Calculated properties

DD-RSH-CAM predicts that a Re_{In} center in zincblende indium(III) arsenide (remark: spin-orbit coupling matters here, and is left out; less sure for a partly filled d or f shell; a charge may not be stable; this method missed its lab check) has a double donor level (+/2+) above Ev of 0.11 eV and a double donor level (+/2+) below Ec of 0.42 eV. G0W0@r²SCAN + r²SCAN relaxation energies gives a Mgᵢ center in beta-silicon nitride (remark: a lower state may be missing; the host's gap may be too narrow; not converged with the cell's size; not checked against measurements) a double donor level (+/2+) above Ev of 4.66 eV and a donor level (0/+) above Ev of 4.73 eV. ωB97M-V//ωB97X-D3(BJ) predicts that the gas-phase dissociation Te(OMe) → Te + OCH3 (remark: not checked against measurements) has a bond dissociation energy D_0 of 2.07 eV. r²SCAN+rVV10 gives a stack of two identically oriented 1H-WS₂ monolayers with no lateral offset (under a vertical pressure of 8 GPa, sites lettered from the bottom, anions in capitals) (remark: not checked against measurements) an enthalpy relative to AbA BcB stacking of 303.63 meV per unit cell and a vertical separation between the closest atomic planes of neighboring layers of 3.169 angstrom.